Simulation summary

## regular C-C bond with added 2 H near the interface of SiO2 on the polar faces of 4H-SiC (model 4), 1.1 Å from the SiO2/4H-SiC(0001) Si-face interface (interface 1), on the 4H-SiC side
TASK results
remark: one site in one model; a metastable level in HSE06; the passivant doesn't stay bonded at the defect; the defect moves or rebonds away from this site; the same calculation in HSE06 missed its lab check
transition level above valence band of 4H-SiC (+4/+3): 0.00 eV